Calculated properties

According to r²SCAN+rVV10, Ag2Sn3Br8 (C2/m) has an average Ag Bader charge of 0.48 e, an average Sn Bader charge of 1.19 e and an average Br Bader charge of -0.57 e.